We ran DFT (PBEsol) on ordered In0.4Ga0.4Al0.2As (R3m) (+2% biaxial strain in the (0001) plane) and found that its strain normal to the (0001) plane is -1.052 %. We ran DFT (PBEsol) on ordered RuGe0.25Si0.75 (R3) (+1% biaxial strain in the (0001) plane) and found that its strain normal to the (0001) plane is -0.648 %. When Cu3InO2 (R-3m) (+3.6% biaxial strain in the (0001) plane) is calculated with DFT (PBEsol), the strain normal to the (0001) plane is -4.807 %. When NbAlN2 (P-3m1) (-2.4% biaxial strain in the (0001) plane) is calculated with DFT (PBE), the strain normal to the (0001) plane is 0.731 %. We ran DFT (PBEsol) on MoTi3ZrN5 (R3m) (-1.6% biaxial strain in the (0001) plane) and found that its strain normal to the (0001) plane is 1.394 %. We ran DFT (PBEsol) on Be3Na2S4 (P-6m2) (+2.4% biaxial strain in the (0001) plane) and found that its strain normal to the (0001) plane is -1.061 %. When Zn3InAlO6 (R3m) (+0.5% biaxial strain in the (0001) plane) is calculated with DFT (r2SCAN), the strain normal to the (0001) plane is -0.413 %. We ran DFT (r2SCAN) on CuCrS2 (copper chromium disulfide) (R3m) (+1% biaxial strain in the (0001) plane) and found that its strain normal to the (0001) plane is -0.627 %. When MoN (molybdenum mononitride) (P6_3/mmc) (+1.5% biaxial strain in the (0001) plane) is calculated with DFT (PBE), the strain normal to the (0001) plane is -0.810 %. When Ba3SrNb2O9 (P-3m1) (+3% biaxial strain in the (0001) plane) is calculated with DFT (PBE), the strain normal to the (0001) plane is -3.355 %. We ran PBE+D3(BJ) on t-selenium (+0.8% biaxial strain in the (0001) plane) and found that its strain normal to the (0001) plane is -0.427 %. We ran PBE+D3(BJ) on MoSTe (P3m1) (+0.5% biaxial strain in the (0001) plane) and found that its strain normal to the (0001) plane is -0.208 %.